Calculated properties

compound, space group, case, functional, Seebeck coefficient with 10²⁰ electrons per cm³ at 900 K from the bands alone [μV/K], Seebeck coefficient with 10²⁰ holes per cm³ at 900 K from the bands alone [μV/K]
CaSrGe, "Pnma, #62", "temperature: 900, doping: 20", a constant relaxation time in r²SCAN with spin-orbit coupling, -187, 325